DFT results

MACE-MPA-0+D3(BJ) (machine-learned potential) gives MgTe (magnesium telluride) [R-3m, no. 166] (+0.5% (0001) biaxial strain) (remark: without LO-TO splitting) a highest-frequency Γ mode without LO–TO splitting of 253 cm^-1.
rVV10 predicts that Bi4Te4I3Cl [Cm] has a bulk modulus K of 22 GPa.
HSE06 gives IrPdCuGa [F-43m] (at 10 GPa) (remark: without LO-TO splitting) a highest-frequency Γ mode without LO–TO splitting of 236 cm^-1.
r²SCAN gives MgPbSe2 [Pmn2_1, no. 31] an E_f of -0.95 eV per atom.
HSE06 gives CuV2O6 (copper metavanadate) [P-1, no. 2] a longest V–neighbour distance in the first coordination sphere of 1.974 Å.
PBEsol predicts that InAlBSb3 [Pmn2_1, no. 31] has an E_f of 0.19 eV per atom.
LDA predicts that AlIn2GaTe2SeS [Cm, no. 8] has a calculated band gap E_g of 0.72 eV.
PBEsol predicts that HfTiCSb [P6_3mc, no. 186] has a lowest Γ-point phonon frequency excluding acoustic modes (imaginary reported as negative) of 68.06 cm^-1, a phonon-induced electrical resistivity parallel to the basal plane at 300 K of 18.98 μΩ-cm, a phonon resistivity ρ_ph parallel to c at T = 300 K of 37.24 μΩ-cm, an electron-phonon interaction constant lambda of 0.511 and an electronic MFP λ_e (T = 300 K) of 5.130 nm.
r²SCAN+D3(BJ) gives Ti2Nb2SeS [Imma, no. 74] a mass per unit volume of 6.203 g cm⁻³, a mean NN distance of 2.565 Å, a cell parameter a of 4.697 Å, a unit-cell edge length b of 4.706 Å, a unit cell dimension c of 19.02 Å and a mean nearest-neighbour (NN) distance of selenium for a coordination number of 5 of 2.612 Å.
HSE06 predicts that ZrSeTe [C2/m, no. 12] (ε_[100] = -0.8%, uniaxial) (remark: doubtful) has a calculated minimum vertical band gap of 0.456 eV.
PBEsol gives La3AlO [Pm-3m, no. 221] an intraband plasma frequency ω_p (isotropic average) of 4.070 eV and a (ρλ)_avg over directions of 16.77 10⁻¹⁶ Ω m².
DD-r²SCANH predicts that beta-Al2TiO5 [Cmcm] (+0.75% biaxial strain in the (100) plane) has a calculated band gap E_g of 5.96 eV.
PBEsol predicts that Hf2SiN4 [P-3m1] (on the lattice of Hf2CN4) has an average DOS within approximately ±0.2 eV of the Fermi level of 0.126 states/eV per atom.
PET-MAD-S 1.6 (machine-learned potential) predicts that MgCuP [P4/nmm, no. 129] has a bulk modulus K of 94 GPa.
r²SCAN gives VZrCN [I41md] (on the lattice of VNbCN) a mean NN distance of 2.085 Å and a mean bond length between the Zr site and its 6 nearest neighbours of 2.180 Å.
HSE06 gives Mg2SnSiAs4 [I-4, no. 82] an E_f of -0.41 eV per atom.
PBEsol predicts that Cs2Au2Zn2TeSe3 [Cm, no. 8] has an ε_∞ (isotropic average) of 6.451 and a long-wavelength refractive index n_∞ averaged over polarisation directions of 2.540.
r²SCAN predicts that Sr3Ga2As4 [C2/c, no. 15] has a maximum phonon frequency at Γ (simulation cell) of 238.0 cm^-1.
SevenNet-l3i5 (machine-learned potential) gives Cs2CuPbF6 [Fm-3m, no. 225] a lowest Γ-point phonon frequency excluding acoustic modes (imaginary reported as negative) of 65.05 cm^-1.
PBEsol gives CsK2AsO4 [I-42m, no. 121] (pressure: 2.5 GPa) (remark: without LO-TO splitting) a highest-frequency Γ mode without LO–TO splitting of 780 cm^-1.
r²SCAN predicts that BaZnInGa2 [Imm2, no. 44] has a V/N of 23.8 Å^3/atom.
r²SCAN gives Cs2MgH4 [I4/mmm, no. 139] (uniaxial strain ∥ [100]: +1.6%, transverse dimensions constant) a calculated minimum vertical band gap of 3.717 eV.
vdW-DF2 predicts that Zn3PtGa4 [P4/mmm, no. 123] (remark: doubtful: it relaxed to a cell whose proportions differ from the given one's by over 8%) has a calculated band gap E_g of 0.00 eV.
r²SCAN+SOC gives La6Sb3Se2S [C2/m, no. 12] (ε_[010] = +3%, uniaxial) an average DOS within approximately ±0.4 eV of the Fermi level of 0.473 states/eV per atom, an energy relative to the unstrained structure of 11.78 meV per atom and a uniaxial stress (+ tensile, − compressive) of 3.738 GPa.
HSE06 predicts that VSb4 [C2/c, no. 15] (remark: doubtful: it relaxed to a cell whose proportions differ from the given one's by over 8%) has an E_f of -0.18 eV per atom.
r²SCAN+SOC gives Y3N2 [P-3m1, no. 164] an E_f of -1.56 eV per atom.
PBEsol predicts that MgScCu2 [Fm-3m, no. 225] has an electrical resistivity at 300 K of 13.9 μΩ-cm.
r²SCAN predicts that ZrTi3C2S2 [P3m1, no. 156] has a V/N of 13.2 Å^3/atom.
PET-OMat-S (machine-learned potential) gives TaPt3Zn2 [P4/mmm] a lowest Γ-point phonon frequency excluding acoustic modes (imaginary reported as negative) of 54.49 cm^-1.
HSE06 predicts that CsZnAs [P-6m2] has an E_f of -0.52 eV per atom.
PBEsol predicts that RbCl (rubidium chloride) [R3m, no. 160] has an E_f of -1.96 eV per atom. Measurements on RbCl (Fm-3m) find a formation enthalpy of -435.4 kJ/mol (298 K).
PET-OMAD-S (machine-learned potential) gives BaMg2Ag4 [I4/mmm, no. 139] an E_f of -0.20 eV per atom.